Simulation summary

HSE06 predicts that a chlorine interstitial in ScAl₇N₈ (space group Cm) (ordered alloy, chemical potentials referenced to the elemental phases) (remark: a lower state may be missing; not converged with the cell's size; not checked against measurements) has a formation energy with the Fermi level at midgap of 5.65 eV, a stable charge state q at midgap EF of 0.00 e, a formation energy in the +1 charge state with the Fermi level at the valence band maximum of 3.35 eV, a formation energy in the 0 charge state with the Fermi level at the valence band maximum of 5.65 eV and a formation energy in the -1 charge state with the Fermi level at the valence band maximum of 8.54 eV.